First-principles data

crystal; symmetry; case; functional; remark; result
an extra O atom in amorphous W64B20N16; -; in one cell, at the most stable site, with nearby atoms W 1.99, W 2.19, W 2.21, W 2.27 Å away, without zero-point energy; PBEsol on rescaled r2SCAN geometries; "not checked against measurements; a most stable site has a host atom moved to another place, and a lower one may have been missed; a learned potential made the glass"; solution energy per atom at the most stable site relative to triplet O2 gas -2.79 eV
Co; P6_3/mmc; interstitial S (S_i) diffusion, ferromagnetic, highest-energy saddle for migration confined to the (001) plane, 6-fold Co coordination of S, Co host atoms relaxed; RPBE; -; "QTAIM atomic charge q(S) -0.67 e; Bader atomic volume of sulfur 12.2 Å³; atomic magnetic moment of sulfur 0.01 μ_B; change in total magnetic moment relative to the perfect crystal -2.8 μ_B"
non-crystalline In–Ga–Zn oxide with [In]:[Ga]:[Zn] = 1:1:2; -; O atom (neighbours Zn at 1.89 Å (which has 4 O), In at 2.12 Å (6 O), In at 2.13 Å (6 O)), quenched sample no. 8, free of defects; HSE06 ΔSCF on r2SCAN geometries; "not checked against measurements; a learned potential made the glass"; E_B(O 1s) − ⟨E_B(O 1s, defect-free film)⟩ -1.02 eV
diamond cubic Si; Fd-3m; Zn on Si's site next to interstitial Ni, in its lowest form at each charge; DFT-HSE06; -; "relaxation volume for q = -1, E_F at the VBM 8.6 Å³; relaxation volume for q = -1, E_F at the CBM 11.4 Å³; (dE_f/dε_∥)_min over orientations, (001) biaxial strain, tension positive, q = -1, E_F = E_VBM -78 meV/%; maximum dE_f/dε over defect orientations for biaxial tensile strain in the (001) plane, q = -1, E_F at the VBM -43 meV/%; strain sensitivity of the defect formation energy under [110] uniaxial tensile stress, signed minimum over orientations (q = -1, Fermi level at VBM) -53 meV/%; max. dE_f/dε over orientations (uniaxial stress ∥ [110], tensile ε > 0, q = -1, E_F = E_VBM) 13 meV/%"
Si3Ge (P-4m2) with Be on 6.25% of the Ge sites (7.5×10²⁰ cm⁻³); -; ordered alloy, periodic array of neutral dopants, at the undoped r2SCAN lattice, no spin-orbit coupling; HSE06 on r2SCAN geometries; not checked against measurements; "penetration of the Fermi level into the valence band 0.425 eV; conduction band minimum relative to the Fermi level 1.207 eV"
(101)-oriented alpha-cristobalite SiO2 with 4.9 Q3 Si-OH surface sites per nm²; -; band of the symmetric C-H stretch of CH3 bonded to Si (3 modes per cell) at the reacting site before the step O-SiMe3* + [AlMe2(OiPr)]2 → O-Al2Me3(OiPr)2* + SiMe4 (earlier: SiMe3(NMe2) binds at O-H and loses NMe2 as HNMe2), 1.6 nm² surface cell; rev-vdW-DF2; such values missed their lab check in r2SCAN+rVV10; harmonic freq. (intensity-weighted avg.) 2931 cm^-1
a-GaZnO (Ga:Zn = 1:2); -; "O atom (bonded to 2 Ga and 2 Zn; to 1 Ga and 2 Zn without the defect; 2.67 Å from the defect) at interstitial H (charge -1; as a hydroxyl; nearest metals Zn at 2.3 Å, Zn at 2.4 Å, Zn at 2.6 Å, Zn at 2.7 Å and Ga at 3.0 Å)"; DFT-r2SCAN; "such values missed their lab check; a learned potential made the glass; metals trap two of the electrons, and in HSE06 such forms are almost never as stable as charge +1; includes a lasting rearrangement of the glass"; "¹⁷O QCC (C_Q) 1.90 MHz; quadrupolar asymmetry parameter η_Q 0.67"
a-GaZnO (Ga:Zn = 1:1); -; "Zn atom (bonded to 4 O; 3.44 Å from the defect) (the lower in coupling of 2 such) at an O vacancy holding two H (charge +2; as one H on metal and a hydroxyl; the missing O was bonded to 2 Ga and 1 Zn; nearest metals Zn at 1.7 Å, Ga at 1.8 Å, Ga at 3.0 Å, Ga at 3.1 Å and Ga at 3.6 Å)"; LAK on r2SCAN geometries; "such values missed their lab check; a learned potential made the glass; includes a lasting rearrangement of the glass"; nuclear quadrupole coupling constant C_Q of ⁶⁷Zn 20.2 MHz
amorphous In-Ga-Zn oxide (In:Ga:Zn = 2:1:3); -; "H atom (neighbours In at 1.83 Å (which has 5 O), In at 2.05 Å (5 O); nearest O at 2.61 and 2.72 Å) at an O vacancy holding two H (charge 0; as two H on metals; the missing O was bonded to 4 In; nearest metals In at 2.2 Å, In at 2.3 Å, In at 2.4 Å, In at 2.8 Å and Zn at 3.0 Å)"; HSE06 on r2SCAN geometries; "such values missed their lab check, which had only other elements; a learned potential made the glass"; "NQCC C_Q for ²H 0.063 MHz; quadrupolar asymmetry parameter η_Q 0.06"
monoclinic ZrO2; -; substitutional vanadium on the Zr site, +2 charge state, S = 1/2, symmetry close to C1; PBEsol on HSE06 geometries; a lower, rearranged state exists; "total net spin on oxygen atoms 1.03 electrons; total net spin on vanadium atoms -0.01 electrons; total net spin on zirconium atoms -0.03 electrons"
the reaction Ru(CH2CHCHCH2)(PhEt)* → Ru(PhEt)* + CH2CHCHCH2* on Ru(0001) precovered with 7.5 CO per nm²; -; 1.59 nm² cell, PhEt: ethylbenzene; optB88-vdW//rev-vdW-DF2; "the same calculation in rev-vdW-DF2 missed its lab check on clean surfaces' barriers; a lower path may have been missed; only an estimate, as no saddle converged"; apparent activation barrier, referenced to the gas-phase reactant -0.42 eV
amorphous In-Ga-Zn oxide (In:Ga:Zn = 2:1:1); -; "In atom (neighbours O at 2.13, 2.19, 2.20, 2.23 and 2.25 Å; H at 1.79 Å; nearest metal In at 2.93 Å; 1.79 Å from the defect) at an O vacancy holding two H (charge 0; as two H on metals; the missing O was bonded to 1 In, 2 Ga and 1 Zn; nearest metals Ga at 1.7 Å, Zn at 1.8 Å, In at 2.2 Å, Ga at 3.1 Å and In at 3.7 Å)"; DFT-r2SCAN; "such values missed their lab check, which had only other elements; a learned potential made the glass"; "¹¹⁵In NQCC (C_Q) 212 MHz; quadrupolar asymmetry parameter η_Q 0.55"
anatase (TiO2); -; missing Ti atom, total magnetic moment 0 μB for q = -2 and 1 μB for q = -3, metastable configuration at q = -2; DFT-r2SCAN; "one charge is never the lowest (negative U); one vibration describes it poorly; the host also self-traps holes; from an extrapolated curve; such barriers missed their lab check, and real ones can be far lower"; classical barrier for hole capture at charge state -3 (configuration-coordinate diagram) 0.45 eV
SiC; F-43m; Nb on Si's site at the Si core of the 90° Shockley partial, Burgers vector 1/6⟨112⟩, line along ⟨110⟩, glide plane (111), core structure: glide set, with the double-period reconstruction, one defect per 12.3 Å of line; HSE06 on r2SCAN geometries; not checked against measurements; "most stable charge state at the dislocation core with the Fermi level at mid-gap 1 e; ground-state charge of the defect in bulk material away from the dislocation, E_F at the middle of the band gap 1 e; (+1/0) transition level above the bulk valence band maximum for the defect at the dislocation core 1.68 eV"
a-InZnO (In:Zn = 1:1); -; "In atom (neighbours O at 2.10, 2.14, 2.20, 2.23, 2.26 and 2.39 Å; nearest metal Zn at 2.89 Å; 5.44 Å from the defect) at an O vacancy holding one H (charge 0; as H on metal; the missing O was bonded to 1 In and 2 Zn; nearest metals Zn at 1.8 Å, Zn at 1.9 Å, In at 2.7 Å, Zn at 3.2 Å and Zn at 3.7 Å)"; LAK on r2SCAN geometries; "a learned potential made the glass; this form is never the stable one in HSE06"; "s-projected atomic spin population (PAW sphere) 0.001 electrons; p spin population ρ_p inside the atom's PAW sphere 0.000 electrons; net spin of d character in the atom's projector augmented-wave sphere 0.000 electrons"
bare non-crystalline HfO2; -; "surface O atom (bonded to H and 2 Hf; 0.5 Å below the adsorbate-free surface's top heavy atom) beside reacted EtSH (split into C2H5S (on Hf) and H (on O)), adsorbate coverage of 0.84 per nm²"; r2SCAN on r2SCAN+rVV10 geometries; "one small patch, and a learned potential made the glass; other products may be lower"; "Bader atomic charge q(O) in the electronic ground state -1.35 e; Bader charge on O in the core-hole state, including the charge of the hole -0.82 e"
single Co adatom on monolayer h-BN under 1.5% of biaxial tension; -; -; DFT-PBEsol; "the same calculation in r2SCAN+rVV10 missed its lab check on metal adatoms; a closer site of lower spin may have been missed"; ΔE_ads from the free atom (negative = exothermic) -0.974 eV
the reaction cyclo[CCCHCHCH]* → CCHCHCHC* on Rh(100); -; -; harmonic transition-state theory on rev-vdW-DF2; this method missed its lab check on barriers; "decadic logarithm of the forward rate coefficient in s⁻¹ at 200 °C 4.8; decadic logarithm of the forward rate coefficient in s⁻¹ at 300 °C 6.5; decadic logarithm of the forward rate coefficient in s⁻¹ at 400 °C 7.7; log₁₀ of the backward rate constant k_b (s⁻¹) at 300 °C -0.8"
XeF2 on the GaN(0001) surface with 3/4 ML OH and 1/4 ML H2O on the top Ga atoms; -; coverage 0.95 per nm², reacted: split into Xe (unbound) and 2 × F (on Ga), 2 Xe-F bonds opened; HSE06-D3//r2SCAN+rVV10; "not checked against measurements; the slab has an unscreened polarization field; the surface is metastable, as it has a lower form; other products may be lower"; reactive adsorption energy from the gas (negative if exothermic) 0.76 eV
amorphous In2O3 (a-In2O3); -; "O atom (bonded to 4 In; 2.90 Å from the defect) at an O vacancy (charge +2; the missing O was bonded to 3 In; nearest metals In at 2.3 Å, In at 2.3 Å, In at 2.6 Å, In at 3.0 Å and In at 3.5 Å)"; LAK on r2SCAN geometries; "such values missed their lab check; a learned potential made the glass; includes a lasting rearrangement of the glass"; ¹⁷O QCC (C_Q) -2.65 MHz
bare Cu(111) surface; -; "surface Cu atom (bonded to H and 9 Cu, and to Sb of the adsorbate; 0.1 Å above the adsorbate-free surface's top heavy atom; one of 2 alike) beside reacted SbH3 (split into H2Sb (on Cu) and H (on Cu)), adsorbate coverage of 1.14 per nm²"; PBEsol ΔSCF on r2SCAN+rVV10 geometries; "its lab check passed, but had no case like this; other products may be lower"; "E_B(Cu 2p3/2) (E_F = 0, calibrated to one experimental line) 933.00 eV; ΔE_B(Cu 2p3/2) relative to the substrate line 0.19 eV"
In at an Ni site in a-Ni60Nb40; -; unweighted average over sites; DFT-r2SCAN; "this method missed its lab check; a learned potential made the glass; only 1 site gave a value; sites were chosen for an easy hop of the host's atom"; vacancy-mechanism activation energy referenced to Ni self-diffusion, ΔE_m − E_b with E_b positive for attraction -0.39 eV
(111) face of TiN with NH filling all positions of the missing next nitrogen layer; -; "N atom (in C6H18N3Ti; bonded to 2 H and Ti) of the adsorbed product of the step N-Ti(NEtMe)3* + NH3 → N-Ti(NH2)(NEtMe)2* + HNEtMe (earlier: Ti(NEtMe)4 binds at N-H and loses NEtMe as HNEtMe), adsorbate coverage of 1.08 per nm²"; r2SCAN+rVV10; "an idealized termination; the product may have lower forms"; "d(N–H) 1.01 angstrom; d(N–Ti) 1.98 angstrom; perpendicular height above the outermost heavy atom of the adsorbate-free substrate 2.5 angstrom"
Si3H8* → SiH3SiHSiH3* + H* step on Ni-terminated δ-Ni2Si(100), indexed with b < a < c, at an Si precoverage of 13.4 nm⁻²; -; supercell area of 1.05 nm²; optB88-vdW//rev-vdW-DF2; the same calculation in rev-vdW-DF2 missed its lab check on clean surfaces' barriers; "activation energy (E_a) relative to the adsorbed reactant state 0.58 eV; apparent activation barrier, referenced to the gas-phase reactant -0.14 eV"